Simulation summary

BSE on r2SCAN run on Ba2PbCeO6 (P21/c, monoclinic), element: O finished: BSE core-exciton binding energy of the first O K-edge peak = 0.8 eV, O K-edge linear dichroism = 1.50 Mb
BSE on r2SCAN run on Ga4SnO8 (C2/m, monoclinic), element: O, site: O3 finished: BSE core-exciton binding energy of the first O K-edge peak = -2.1 eV, O K-edge linear dichroism = 1.07 Mb
BSE on r2SCAN run on Aurivillius-phase strontium bismuth tantalate (Cmc21, orthorhombic), element: O, site: O3 finished: BSE core-exciton binding energy of the first O K-edge peak = -0.4 eV, O K-edge linear dichroism = 2.53 Mb
BSE on r2SCAN run on bismuth orthoborate (P21/c, monoclinic), element: O, site: O3 finished: BSE core-exciton binding energy of the first O K-edge peak = -0.1 eV, O K-edge linear dichroism = 2.24 Mb